{"compound": "β-Si3N4(0001) with 6.0 NH2 and 6.0 NH per nm²", "system": "band of the C-C stretch of CH bonded to two C and Hf (mixed with the bend of CH bonded to two C and Hf; C-C stretch of CH3 bonded to C; the 3rd highest in wavenumber of 3 such; one mode per cell) at the reacting site after the step N-H* + Hf(MeCp)2Me(OMe) → N-Hf(MeCp)2(OMe)* + CH4, 1.5 nm² cell", "method": "rev-vdW-DF2", "remark": "not checked against measurements; the product may have lower forms", "IR intensity per cell with the field normal to the surface [km/mol]": 0.0}
{"compound": "hydroxylated α-Al2O3(0001), with 15.3 bridging OH per nm²", "system": "band of the O-H stretch of OH bonded to Mo (one mode per cell) at the reacting site after the step O-MoF5* + H2O → O-MoF4(OH)* + HF (earlier: MoF6 binds at O-H and loses F as HF), 1.4 nm² cell", "method": "PBEsol", "remark": "not checked against measurements; the product may have lower forms", "IR intensity per cell with the field normal to the surface [km/mol]": 38}